Calculated properties

Calculations on a bilayer of α-In2Se3 (fourfold side down) sliding from AbBcA BcCaB to AbBcA CaAbC stacking (sites lettered from the bottom, anions in capitals) with r²SCAN+rVV10 (remark: not checked against measurements; rough, as the gap is nearly or fully closed; a layer's own planes slip at some shifts, so it may keep its form only by symmetry; a change to the β form may be easier than sliding) yield a sliding barrier (out of AbBcA BcCaB stacking) of 21.91 meV per unit cell, a sliding barrier per area (out of AbBcA BcCaB stacking) of 1.560 meV/Å² and a sliding barrier (out of AbBcA CaAbC stacking) of 19.58 meV per unit cell.